Calculated properties

When KAuTe₅ (Ibam) is calculated with PBE, the ρ is 5.216 g/cm^3, the average nearest-neighbor distance is 2.843 Å, the a-axis length is 9.739 Å, the b-axis length is 12.48 Å, the unit-cell edge length c is 18.32 Å and the mean distance d_avg of the 2 nearest atoms from the Te site is 2.755 Å.

We ran PBEsol on CdMgGa4O8 (F-43m) and found that its ρ is 5.856 g/cm^3, its average nearest-neighbor distance is 2.009 Å, its a-axis length is 8.511 Å and its mean distance d_avg of the 4 nearest atoms from the Mg site is 2.017 Å.

We ran PBEsol on CaZr₄O₈ (R-3m) and found that its ρ is 4.498 g/cm^3, its average nearest-neighbor distance is 2.150 Å, its a-axis length is 6.375 Å, its unit-cell edge length c is 16.77 Å and its mean distance d_avg of the 6 nearest atoms from the Zr site is 2.150 Å.

When IrCuAl2 (P4/mmm) is calculated with PBE, the ρ is 9.495 g/cm^3, the average nearest-neighbor distance is 2.595 Å, the a-axis length is 2.997 Å, the unit-cell edge length c is 6.031 Å and the mean distance d_avg of the 8 nearest atoms from the Ir site is 2.612 Å.

We ran PBE on Mg₂CaSn₂S₅ (I4/mmm) and found that its ρ is 3.648 g/cm^3, its average nearest-neighbor distance is 2.657 Å, its a-axis length is 3.994 Å, its unit-cell edge length c is 27.76 Å and its mean distance d_avg of the 6 nearest atoms from the Ca site is 2.885 Å.

We ran PBEsol on AlAg (R-3m) and found that its ρ is 6.909 g/cm^3, its average nearest-neighbor distance is 2.769 Å, its a-axis length is 2.918 Å, its unit-cell edge length c is 13.18 Å and its mean distance d_avg of the 12 nearest atoms from the Ag site is 2.844 Å.

We ran PBE on antifluorite magnesium plumbide (ε_biax = +0.75% in the (001) plane) and found that its ρ is 5.094 g/cm^3, its average nearest-neighbor distance is 3.003 Å, its shortest Pb–X distance (X in the first shell) is 3.003 Å, its maximum first-shell Pb–neighbour separation r_max is 3.003 Å and its perpendicular strain ε⊥ along the (001) normal is -0.601 %. In the lab, unstrained Mg2Pb (antifluorite, Fm-3m) shows a density of 5.1 g/cm³.

When La₂TiAl₃O₉ (Cmmm) is calculated with PBE, the ρ is 5.765 g/cm^3, the average nearest-neighbor distance is 2.005 Å, the a-axis length is 5.321 Å, the b-axis length is 15.82 Å, the unit-cell edge length c is 3.768 Å and the mean distance d_avg of the 12 nearest atoms from the Ti site is 2.603 Å.

We ran r²SCAN+rVV10 on GaBN2 (Pmm2) and found that its ρ is 4.050 g/cm^3, its average nearest-neighbor distance is 1.541 Å, its a-axis length is 2.776 Å, its b-axis length is 6.338 Å, its unit-cell edge length c is 5.060 Å and its mean distance d_avg of the 3 nearest atoms from the Ga site is 1.801 Å.

We ran PBEsol on Au₂NiSn (F-43m) and found that its ρ is 14.28 g/cm^3, its average nearest-neighbor distance is 2.784 Å, its a-axis length is 6.429 Å and its mean distance d_avg of the 8 nearest atoms from the Au site is 2.784 Å.

When potassium tetrachloropalladate (K₂PdCl₄) (I4/mmm) is calculated with PBEsol, the ρ is 2.963 g/cm^3, the average nearest-neighbor distance is 2.619 Å, the a-axis length is 4.914 Å, the unit-cell edge length c is 15.15 Å and the mean distance between the Cl site and its first-shell neighbors is 2.440 Å. As measured, K2PdCl4 (P4/mmm) has a density of 2.67 g/cm³ (298 K).

When Sc₃InN₄ (C2/c) is calculated with PBE, the ρ is 5.325 g/cm^3, the average nearest-neighbor distance is 2.234 Å, the a-axis length is 11.16 Å, the b-axis length is 6.466 Å, the unit-cell edge length c is 5.601 Å and the lattice angle β of the conventional cell is 109.4 °.